- T-phase (P42/nmc) HfO2 (001) film with 8 layers of metal ions and vacuum on both sides, orientation given for a 3.6 × 3.6 × 5.2 Å bulk cell, top and bottom each with 2 × (O exchanged for 2 F) per 25 Å²: r²SCAN+rVV10 (remark: not checked against measurements; the film left that phase as it relaxed, and what it became depends on the search; the k-mesh can miss a band edge) ionisation energy (mean of both faces) 8.61 eV, average electron affinity (EA) of the top and bottom surfaces 3.50 eV, calculated bandgap energy (counting any surface states) 5.11 eV
- Mo(CH2CHCH2)Cp(CO)2 adsorbed on Mo(110) precovered with 11.4 H per nm², A = 1.75 nm²: optB88-vdW//rev-vdW-DF2 (remark: the same calculation in rev-vdW-DF2 missed its lab check on clean surfaces; an adsorbed state may be short-lived) ΔE_ads (negative for stable adsorption) -3.04 eV
- CH2C(N)NH2(ads) → CH2C(N)NH(ads) + H(ads) on NiSi(111) with mixed Ni/Si termination: rev-vdW-DF2 (remark: the surface itself rearranges) TS N···H distance (bond cleavage) 1.47 Å, imaginary frequency of the transition state (magnitude, rigid slab) 1353 cm^-1, total net Bader charge of the adsorbed species in the TS geometry -1.86 e, ΔZPE‡ (forward) -0.18 eV
- InGaZnO4 in a low-density amorphous state at 5.53 g/cm³, O atom (bonded to 1 In, 1 Ga and 1 Zn; 3.98 Å from the defect) at interstitial H (charge +1; as a hydroxyl; nearest metals In at 2.7 Å, In at 2.7 Å, Ga at 2.9 Å, In at 3.6 Å and Ga at 4.0 Å): HSE06 on r²SCAN geometries (remark: such values missed their lab check; a learned potential made the glass) ¹⁷O quadrupolar coupling constant C_Q 4.07 MHz